Calculated properties

formula	symmetry	case	functional	remark	result	expt.
CuPt-ordered Ga₀.₅Al₀.₅As	-	-	r2SCAN+rVV10	without LO-TO splitting	highest optical phonon frequency at Γ 367 cm⁻¹	-
monoclinic Mo₃RaO₁₀	P2₁/c, #14	-	r2SCANh	-	formation energy -2.31 eV per atom	-
tetragonal InMg₂AgTe₄	I4̄2m, #121	-	HSE06	-	lattice thermal conductivity along the most conductive direction at 300 K from the Boltzmann transport equation with HSE06 3.25 W/m-K	-
HfTiO4	P21212	temperature: 300, mass of: Ti, mass: 148.6	Boltzmann equation in r2SCAN, with Ti's mass set to 148.6	-	relative coherence contribution to the lattice thermal conductivity at 300 K (BTE, r2SCAN, one element's mass changed) 9.27 %; 4-phonon to total scattering rate ratio τ_4ph⁻¹/τ_tot⁻¹ for heat-carrying modes with one element's mass rescaled (phonon BTE, r2SCAN, 300 K) 10.0 %; mean free path Λ_50 at which the normalized cumulative κ_lat reaches 0.5 (r²SCAN BTE, one element's mass modified, T = 300 K) 21.9 nm; κ_L along a at 300 K (BTE, r2SCAN, one element's mass modified) 5.22 W/m-K; b-axis lattice thermal conductivity at 300 K (BTE, r2SCAN) with the atomic mass of one element changed 5.56 W/m-K; κ_L along c at 300 K (r2SCAN BTE, mass of one atomic species changed) 3.64 W/m-K	-
trigonal Al₂Co₂Si	P3̄m1, #164	-	r2SCAN	-	ratio of the second-largest to the largest principal plasma energy 1; planar-surface α_s 50 %; T_vis (daylight, 10 nm thick film) 38 %; plasmonic figure of merit −ε′/ε″ at 633 nm 0.00; 633 nm reflectivity 43 %; absolute reflectance anisotropy between polarizations at 633 nm 2 points	-
cubic ZnS	F4̄3m, #216	temperature: 300, grain: 20, mass of: S, mass: 65.4	Boltzmann equation in PET-MAD, on a structure that the potential relaxed and DFT didn't, with S's mass set to 65.4	-	orientationally averaged κ_ph at T = 300 K from the BTE with a machine-learned force field and an artificial mass for one element 25.18 W/m-K; lattice thermal conductivity along the most conductive direction at 300 K from the Boltzmann transport equation (machine-learned potential, atomic mass of one element changed) 25.18 W/m-K; smallest principal value of the MLIP-based BTE lattice thermal conductivity tensor at 300 K with the mass of one element artificially altered 25.18 W/m-K; lattice thermal conductivity anisotropy ratio κ_max/κ_min at 300 K (BTE, machine-learned potential, one element's mass changed) 1.00; average isotopically pure lattice thermal conductivity at 300 K (BTE, machine-learning potential, atomic mass of one element changed) 26.80 W/m-K; MLIP-BTE average phonon linewidth normalized by frequency at 300 K with mass substitution on one element 0.84 %	-
rhombohedral ZnIrBa₂	R3m, #160	-	r2SCAN+rVV10	-	formation energy -0.28 eV per atom	-
Cu2HgSnSeS3	Cm	-	HSE06	-	volume per atom 22.4 Å³/atom	-
orthorhombic Hf₂O	Pnnm, #58	-	r2SCAN	-	density 13.55 g/cc; formation energy ΔE_cp relative to the most competing phases 51 meV atom⁻¹; cohesive energy 7.07 eV per atom; density of states at the Fermi energy 0.25 per eV per atom	-
Ge2WO5	P21/c	-	AMSET (on r2SCAN's bands)	-	electron mobility (μ_e) in the PD 1.9 cm²/(V s); hole drift mobility in the photodiode 2.1 cm²/(V s)	-
orthorhombic Cr₃SiB₄	Pmmm, #47	-	r2SCAN	-	formation energy -0.32 eV per atom	-
tetragonal Ga₂GeSe	I4̄2d, #122	-	r2SCAN	-	phonon thermal conductivity κ_ph in the direction where it is highest, from the Boltzmann equation with r2SCAN at 300 K 9.96 W/m-K	-
monoclinic In₂HgTe₂(013) slab	P2₁/m, #11	-	r2SCAN+rVV10	perhaps lowered by a distortion	E_surf 0.36 J/m²	-
rhombohedral FeMn₃S₆	R3̄, #148	-	Boltzmann equation in r2SCAN+rVV10	without scattering by electrons or spins; metallic, and in good metals electrons carry most of the heat; the lattice part leaves out scattering by electrons, so may be too high	κ_ph anisotropy ratio (max/min, 300 K, r2SCAN-BTE) 1.37; 300 K lattice thermal conductivity (LTC) in the lowest-κ direction from r2SCAN Boltzmann transport calculations 1.88 W/m-K; mean κ_lat at T = 300 K obtained by solving the phonon Boltzmann equation with r2SCAN force constants 2.34 W/m-K	-
WO3	P21/c	-	HSE06, on the structure from r2SCANh	-	ion-clamped dielectric constant from the HSE06 hybrid functional 4.83	WO3 (phase not stated): electronic permittivity = 5 (298 K, evaporated film)
tetragonal WNb₂Si₂(221) slab	P4/mbm, #127	-	r2SCAN	-	work function Φ 4.38 eV	-